First-principles data

## (101) face of alpha-cristobalite SiO2 with 2.4 O-bound trimethylsilyl groups and 2.4 OH groups per square nanometre, N atom (in a molecule with no bond to the surface; bonded to 2 C and Sn; accepting an H bond from O) of intact adsorbed Sn(NMe2)4, coverage 0.61 per nm²
r2SCAN+rVV10 results
remark: one of several forms of this termination; at best metastable, as a reacted form is lower
bond length N-C: 1.47 Å
bond length N-Sn: 2.08 Å
hydrogen-bond length from H to its acceptor (accepted from O): 1.73 Å
height above the adsorbate-free surface's top heavy atom: -1.1 Å